{"formula": "alpha-Al2O3", "sg": "R-3c", "case": "Ga on Al's site next to a vacancy of O, charge +1, spin 1/2, about C1 symmetry, nucleus: Al with 5 O at 1.83 to 1.94 Å, 3.3 Å from the atom with the most spin", "xc": "DD-PBE0 on HSE06 geometries", "remark": "this charge is never the stable one", "²⁷Al CQ [MHz]": 8.53, "net unpaired spin inside the atomic Voronoi polyhedron [electrons]": 0.149}
{"formula": "wurtzite AlN", "case": "O_N–Si_Al center, charge +1, spin 1/2, about Cs symmetry, nucleus: Al with 1 O at 1.82 Å and 3 N at 1.86 to 1.89 Å, 3.35 Å from the atom with the most spin, mean of 2 alike", "xc": "DD-PBE0 on HSE06 geometries", "remark": "this charge is never the stable one", "²⁷Al CQ [MHz]": 6.42, "net unpaired spin inside the atomic Voronoi polyhedron [electrons]": 0.009}